Calculated properties

crystal & symmetry & case & functional & remark & result \\
\hline
h-BN & P63/mmc & Al on B's site next to C on B's site, at the measured lattice, charge -1, atom: N with 1 C at 1.31 Å, 1 B at 1.46 Å and 1 Al at 1.87 Å, 1.3 Å from the defect & r²SCAN & - & ground-state Bader charge of N -1.84 e; Bader charge difference Δq of N (defective minus pristine crystal) 0.38 e \\
hydroxylated α-quartz SiO$_{2}$(0001) with 9.7 geminal silanols per nm² & - & etch step (*O)2Si(OH)2 + HF(g) + MeOH(g) → (*O)2SiF(OH) + CH3OH(g) + H2O(g) (HF replacing OH, with MeOH as the proton's relay), surface unit cell of 1.44 nm² & HSE06-D3(BJ)//r2SCAN+rVV10 & r2SCAN+rVV10 missed its lab check on barriers & activation energy from the adsorbed state 0.80 eV; TS energy relative to separated reactants -0.30 eV; reverse barrier height referenced to the adsorbed products 0.69 eV; largest cumulative energy rise from any state to a later one on the reaction and desorption pathway 1.13 eV \\
NH-terminated TiN(111) (1 ML of NH on the sites of the next N layer) & - & surface Ti atom (bonded to 6 N, and to N of the adsorbate; 0.8 Å below the adsorbate-free surface's top heavy atom) beside adsorbed atomic N, surface coverage 1.08 nm⁻² & r2SCAN on r2SCAN+rVV10 geometries & an idealized termination; a bond of the surface opens & ground-state Bader charge of Ti 1.92 e; net Bader charge of the core-ionized titanium atom, core-hole charge included 1.57 e \\
amorphous In-Ga oxide (In:Ga = 1:2) & - & O atom (bonded to 1 In and 2 Ga; 3.05 Å from the defect) at an O vacancy (charge 0; the missing O was bonded to 1 In and 2 Ga; nearest metals In at 1.6 Å, Ga at 1.7 Å, Ga at 2.4 Å, Ga at 3.2 Å and Ga at 3.7 Å) & HSE06 on r2SCAN geometries & such values missed their lab check; a learned potential made the glass & ¹⁷O quadrupole coupling C_Q (eQV_zz/h) 6.00 MHz \\
rutile tin dioxide & P4$_{2}$/mnm & Os on the Sn site ($\mathrm{Os_{Sn}}$), charge +3, spin 1/2, about D2h symmetry & r2SCAN on HSE06 geometries & - & total spin population on the O atoms 0.32 electrons; total spin population on the Os atoms 0.63 electrons; total spin population on the Sn atoms 0.06 electrons \\
Ti$_{2}$AlC & P6$_{3}$/mmc & La on the Ti site ($\mathrm{La_{Ti}}$) & PBEsol on r2SCAN geometries & not checked against measurements & dissolution energy of La with elemental bulk La and Ti as reference states 2.98 eV \\
Mo & Im-3m & Ir on Mo's site at the 1/2⟨111⟩ 71° mixed dislocation, Burgers vector 1/2⟨111⟩, line along ⟨111⟩, glide plane (110), one defect per 8.1 Å of line & RPBE on PBEsol geometries & the same calculation in r2SCAN missed its lab check in other metals & defect–dislocation binding energy, positive for attraction 0.83 eV \\
Cu-on-Cu(111) thermal ALD, [Cu(Me-amd)]2 pulse then HCHO pulse & - & doses: 10 Pa for 2 s then 100 Pa for 10 s, with 5 s purges, Me-amd: N,N'-dimethylacetamidinate & a mean-field microkinetic model on rev-vdW-DF2 (worse than guessing on published processes) & this model missed its lab check; the precursor already loosens a ligand as it lands; the model has no sink for the precursor's carbon, so any that stays limits growth; no growth of Cu; that may be false, as this functional puts deposition too far uphill & net Cu gain per ALD cycle at a substrate temperature of 100 °C 0.073 atoms/nm² \\